Calculated properties

At the HSE06 on r2SCAN geometries level, an O atom (bonded to 1 In, 1 Ga and 1 Zn at 1.83 to 2.07 Å) in amorphous-phase InGaZnO4 (quenched, defect-free, sample ID 4) (remark: such values missed their lab check; a learned potential made the glass) shows a quadrupole coupling C_Q of ¹⁷O of 4.90 MHz.
According to scalar-relativistic r2SCAN, an isolated pair of neutral Ta and Re atoms (lowest electronic state found) has a highest occupied orbital energy (1.6 Å apart) of -4.33 eV, a highest occupied orbital energy (1.8 Å apart) of -4.42 eV and a highest occupied orbital energy (2 Å apart) of -3.67 eV.
At the RPA@PBEsol//r2SCAN+rVV10 level, SiH4 adsorbed on bare monoclinic HfO2(001) (coverage 0.95 per nm², intact) (remark: not checked against measurements; the surface is metastable, as it has a lower form; at best metastable, as a reacted form is lower in r2SCAN+rVV10; a bond of the surface opens) shows an adsorption energy (negative if bound) of -1.34 eV.
At the HSE06 ΔSCF on r2SCAN geometries level, a complex of a Ta substitutional on Sn and a Zn substitutional on Sn (TaSn–ZnSn) in rutile stannic oxide (charge -1, atom: Zn with 6 O at 2.04 to 2.30 Å, part of the defect) (remark: such values missed their lab check, which had only other elements) shows a core-level Zn 2p binding-energy shift (relative to Zn on Sn's site at charge -2) of 0.90 eV.
At the r2SCAN-D4//ωB97X-D3(BJ) level, the gas-phase dissociative electron attachment e⁻ + AlMe2(SH) → AlMe2 + SH⁻ (remark: not checked against measurements) shows a thermochemical threshold energy at 0 K of 1.87 eV.
At the ωB97M-V//ωB97X-D3(BJ) level, the gas-phase dissociative ionization e⁻ + EtCHO → CH3CHCHO⁺ + H + 2 e⁻ (parent molecule: propanal) shows a thermochemical threshold energy at 0 K of 12.45 eV.
At the r²SCAN level, an In atom (bonded to 6 O; 3.88 Å from the defect) at interstitial H (charge -1; as a hydroxyl; nearest metals Zn at 2.5 Å, Zn at 2.6 Å, Ga at 2.7 Å, In at 2.8 Å and Ga at 3.0 Å) in amorphous In-Ga-Zn-O (In:Ga:Zn = 2:1:1) (remark: such values missed their lab check, which had only other elements; a learned potential made the glass; the structure isn't a minimum in HSE06; metals trap two of the electrons, and in HSE06 such forms are almost never as stable as charge +1; includes a lasting rearrangement of the glass) shows a quadrupole coupling C_Q of ¹¹⁵In of -318 MHz and a field-gradient asymmetry η of 0.44.
According to RPBE-D3//r2SCAN+rVV10, SiMe2(NMe2)2 adsorbed on a free monolayer of MoS2, with one top S in 16 missing (coverage 0.72 per nm², intact) (remark: not checked against measurements) has an adsorption energy (negative if bound) of -0.70 eV.
At the r2SCAN + SOC + Boltzmann transport with a constant mean free path level, GaPt3 in P4/mbm (at the r2SCAN equilibrium geometry) (remark: the same calculation in r2SCAN missed its lab check; the mean Hall coefficient's sign depends on the scattering that is assumed) shows an ordinary weak-field Hall coefficient at 295 K (negative if electron-like) (field along a) of -1.25 ×10⁻¹⁰ m³/C, an ordinary weak-field Hall coefficient at 295 K (negative if electron-like) (field along c) of 1.91 ×10⁻¹⁰ m³/C and an ordinary weak-field Hall coefficient at 295 K (negative if electron-like) (averaged over directions) of -0.195 ×10⁻¹⁰ m³/C.
According to HSE06 (relaxed in HSE06), interstitial H in amorphous In-Ga oxide (In:Ga = 3:1) (180-atom sample no. 8, Fermi level at the conduction band minimum, against ½H2) (remark: a learned potential made the glass; the activation energy is too high, to judge by measurements) has a lowest formation energy plus long-range migration barrier (charge +1) of -0.07 eV.
According to HSE, a complex of substitutional Sn and a native Si interstitial (Sn(Si)–Si(i)) in diamond cubic silicon (charge +1, spin 1/2, about Cs symmetry, nucleus: Si with 3 Si at 2.33 to 2.34 Å and 1 Sn at 2.53 Å, 4.7 Å from the atom with the most spin) (remark: this charge is never the stable one; the isotropic part lacks core polarization) has an isotropic ²⁹Si hyperfine coupling a of -33.1 MHz and an axial ²⁹Si hyperfine coupling b (A∥ = a + 2b) of -1.81 MHz.
At the r2SCAN+rVV10 level, polar orthorhombic (Pca21) HfO2 with Y on 6.25% of the cation sites and F on 3.12% of the anion sites (stress-free, one quasi-random Hf30Y2O62F2 cell, uniform polarization reversal with oxygen crossing the cation planes, through Pbcm) shows a mean travel of the anions relative to the cations of 0.702 Å and an effective charge of an anion over its travel of -1.97 e.
According to RPA@PBEsol//r2SCAN+rVV10, NH3 adsorbed on Si0.5Ge0.5(100)-(2×1), with one Cl on each dimer atom (coverage 0.82 per nm², intact) (remark: not checked against measurements; one random arrangement of the alloy) has an adsorption energy (negative if bound) of -0.35 eV.
According to HSE06 on r2SCAN geometries, an O atom (bonded to 2 In and 1 Ga at 1.84 to 2.19 Å) in amorphous In-Ga-Zn-O (In:Ga:Zn = 1:3:2) (quenched, defect-free, sample ID 1) (remark: such values missed their lab check; a learned potential made the glass) has a quadrupole coupling C_Q of ¹⁷O of 3.94 MHz.
According to r2SCAN with semicore states, a Ga atom (bonded to 4 O at 1.80 to 1.89 Å) (the lower in coupling of 2 such) in amorphous Ga-Zn oxide (Ga:Zn = 2:1) (defect-free, quenched sample 2) (remark: such values missed their lab check; a learned potential made the glass) has a quadrupole coupling C_Q of ⁷¹Ga of -25.7 MHz.
According to HSE06 on r2SCAN+rVV10 geometries, an isolated slab with 8 metal-atom layers built from bulk ferroelectric Pca21 Hf0.5Zr0.5O2 in the (011) orientation (polar axis c, Hf and Zr in alternate planes, in-plane lattice relaxed, with areas as cut, with 1 × (OH⁻ added on the positive face and H⁺ added on the negative face) per 37 Å² cell) (remark: not checked against measurements; sensitive to the arrangement of H; the k-mesh can miss a band edge) has an ionisation energy (polarization's positive face) of 7.90 eV, an ionisation energy (polarization's negative face) of 6.74 eV, an electron affinity (polarization's positive face) of 2.64 eV, an electron affinity (polarization's negative face) of 1.48 eV and a calculated band gap (counting any surface states) of 5.26 eV.
At the transition-state theory with Eckart tunneling on PBE0-D3(BJ)//ωB97X-D3(BJ) (ωB97X-V for some structures) level, the gas-phase oxidative addition MoCp(CO)(NO) + H2O → MoHCp(OH)(CO)(NO) (remark: the same calculation in ωB97M-V missed its lab check on rates; may be far slower at low pressure) shows a log10 of the rate constant in cm³ molecule⁻¹ s⁻¹ (100 °C, high-pressure limit) of -13.7, a log10 of the rate constant in cm³ molecule⁻¹ s⁻¹ (200 °C, high-pressure limit) of -13.7, a log10 of the rate constant in cm³ molecule⁻¹ s⁻¹ (300 °C, high-pressure limit) of -13.6 and a log10 of the rate constant in cm³ molecule⁻¹ s⁻¹ (400 °C, high-pressure limit) of -13.6.
According to r2SCAN+rVV10//rev-vdW-DF2, the reaction Ti(Cp)* + H* → Ti* + CpH* on Si-terminated C49-TiSi2(021) (axes a < c < b) (remark: the same calculation in rev-vdW-DF2 missed its lab check; only an estimate, as no saddle converged) has an activation barrier from the separately adsorbed reactants of 2.97 eV.
At the r2SCAN ΔSCF on HSE06 geometries level, an Al atom (bonded to 3 O at 1.75 to 1.79 Å and 1 N at 1.85 Å; bonded to the added N; 3.7 Å into the amorphous Al2O3 from the interface) at an O vacancy with added N (charge -1; 2.6 Å into the amorphous Al2O3 from the interface) in a stack of amorphous Al2O3 film on amorphous InGaZnO4 (remark: atoms' shifts narrowly missed their lab check; one small model of the interface; includes a wider rearrangement of the stack; the frozen core made Al's shifts 12% off in test molecules) shows a core-level Al 2p binding-energy shift (relative to the same atom without the defect) of -0.32 eV.
At the r²SCAN level, In_Ga at an a-type edge threading dislocation in GaN (gallium(III) nitride) in P6_3mc (Burgers vector 1/3⟨11-20⟩, line along [0001], glide plane (1-100), core structure: 5/7 ring, one defect per 10.4 Å of line) shows a distance from In to its nearest atom (in the bulk, charge 0) of 2.11 Å, a Löwdin charge of In (in the bulk, charge 0) of 0.99 e and a relaxation volume (in the bulk, charge 0) of 7.5 Å³.
At the r2SCAN+rVV10 level, Te-site H in free-standing 2H-MoTe2 single layer (remark: not checked against measurements) shows a formation energy when neutral (from H2 gas and solid Te) of 1.98 eV.
At the r2SCAN-D4//ωB97X-D3(BJ) level, the MoH(O)2Br···Al(CH3)2Br product complex formed by gas-phase ligand exchange between MoO2Br2 and AlH(CH3)2 (in the singlet electronic state) (remark: not checked against measurements) shows an enthalpy at 298 K relative to the separated reactants of -151.3 kJ/mol.
At the GGA-PBEsol level, Rh2LiGe in Fm-3m (at the r2SCAN equilibrium geometry) shows a mean Fermi velocity of 8.52 ×10⁵ m/s.
According to r²SCAN, a Zn atom (neighbours O at 2.01, 2.02, 2.04, 2.10 and 2.21 Å; nearest metal Zn at 2.89 Å; 2.58 Å from the defect) at interstitial H (charge 0; as H on metal; nearest metals Zn at 1.7 Å, Zn at 2.2 Å, Zn at 2.6 Å, In at 2.6 Å and Zn at 2.6 Å) in In-Zn-O in the amorphous phase (In:Zn at. ratio 1:5) (remark: a learned potential made the glass; the isotropic part lacks core polarization; this form is never the stable one in HSE06) has an isotropic ⁶⁷Zn hyperfine coupling of -6.5 MHz, a principal ⁶⁷Zn hyperfine value (smallest in size) of -6.2 MHz, a principal ⁶⁷Zn hyperfine value (middle in size) of -6.5 MHz and a principal ⁶⁷Zn hyperfine value (largest in size) of -6.7 MHz.